DFT results

With PBEsol on HSE06 geometries, we obtain for interstitial Ti in monoclinic HfO2 (P21/c) (charge +3, spin 1/2, about C1 symmetry, nucleus: Ti with 6 O at 1.89 to 2.67 Å and 2 Hf at 2.57 to 2.69 Å, part of the defect and with the most spin) a Voronoi spin population of the atom of 0.640 electrons. Calculations on P on Si's site next to a vacancy of Si in 4H-SiC (P63mc) (4H polytype, charge -1, spin 1, on the hexagonal site of Si and the quasi-cubic site of Si, about Cs symmetry, nucleus: Si with 4 C at 1.83 to 1.92 Å, 1.83 Å from the atom with the most spin, mean of 2 alike) with hybrid DFT (HSE06) yield a Voronoi spin population of the atom of 0.016 electrons, a site-projected net spin of s character (PAW sphere) of -0.003 electrons, a p-projected spin magnetization within the atom's PAW sphere of -0.004 electrons and an integrated d spin density inside the atomic PAW sphere of 0.011 electrons. Calculations on zinc at a substitutional site complexed with zinc at a substitutional site (Zn(Si)–Zn(Si)) in diamond cubic silicon (Fd-3m) (charge -1, spin 1/2, about C2h symmetry, nucleus: Si with 4 Si at 2.33 to 2.36 Å, 2.33 Å from the atom with the most spin, mean of 4 alike) with r2SCAN on HSE06 geometries (remark: probably depends on the cell's size) yield a Voronoi spin population of the atom of 0.004 electrons. With PBEsol on HSE06 geometries, we obtain for silicon-site carbon complexed with silicon-site carbon (C(Si)–C(Si)) in beta-silicon nitride (P6_3/m) (charge -1, spin 1/2, about C1 symmetry, nucleus: Si with 4 N at 1.72 to 1.74 Å, 2.58 Å from the atom with the most spin) (remark: this charge is never the stable one) a Voronoi spin population of the atom of 0.033 electrons.